| formula | space group | method | average electron effective mass [m0] |
|---|---|---|---|
| Cs3Rb2KAs2 | P3m1 | r²SCAN+rVV10 | 0.20 |
| GaF2 | C2/c, no. 15 | r2SCAN | 0.58 |
| Na6PuO6 | R-3, no. 148 | r2SCAN | 20.00 |
| AgInSnSe4 | I-4, no. 82 | r²SCAN+rVV10 | 0.15 |
| SbOF | P2_1/m, no. 11 | r²SCAN+rVV10 | 1.10 |
| GaVMo3S8 | R3m, no. 160 | r2SCAN | 4.90 |
| C14H23NOSi | P-1, no. 2 | r²SCAN+rVV10 | 1.30 |
| KAg2BiCl6 | R3 | r²SCAN+rVV10 | 1.40 |
| BiSe2 | P1, no. 1 | r²SCAN+rVV10 | 0.30 |
| Rb3SmTm2S6 | C2/m, no. 12 | r²SCAN+rVV10 | 0.54 |
| Ca4Se3Cl2 | C2/m, no. 12 | r²SCAN+rVV10 | 0.60 |
| Na3Np2TcN6 | C2/m, no. 12 | r2SCAN | 0.31 |
| Ra4SrH10 | R-3m, no. 166 | r2SCAN | 0.50 |
| K2LaAcS4 | P2/m, no. 10 | r²SCAN+rVV10 | 0.70 |
| Li7VAs4 | C2/c, no. 15 | r2SCAN | 2.60 |
| Rb3KSb2O5 | Cm, no. 8 | r2SCAN | 1.60 |